Zr(NEtMe)4 adsorbed on fluorinated bixbyite In2O3(111), with 3.4 bridging F per nm² (intact molecule, surface coverage 0.56 nm^-2) was studied in r2SCAN+rVV10 (remark: a bond of the surface opens), where its E_def(surface) equals 0.97 eV, its adsorbate deformation energy equals 1.41 eV, its interaction term of the adsorption energy, with adsorbate and surface in their deformed geometries equals -5.26 eV and its adsorption energy contribution from nonlocal vdW correlation equals -1.20 eV.
one Al adatom on unsupported puckered single-layer GeSe was studied in r2SCAN+rVV10 (remark: the same atoms are lower as another defect; such values missed their lab check), where its (+/0) donor level above the valence band equals 0.88 eV, its (+/0) donor level below the conduction band equals 0.73 eV, its vacuum-referenced (+1/0) charge transition level equals -4.11 eV, its (0/-) acceptor level above the valence band equals 1.05 eV, its (0/-) acceptor level below the conduction band equals 0.55 eV and its vacuum-referenced (0/-1) charge transition level equals -3.93 eV.